Compound & Space group & Functional & Result \\
\hline
Cs$_3$NaNb$_4$O$_{12}$ & Im$\bar{3}$m & hybrid DFT (HSE06) & E$_f$ -2.38 eV/atom \\
HfTiAsB & P6$_3$mc & HSEsol & volume 15.1 A^3/atom \\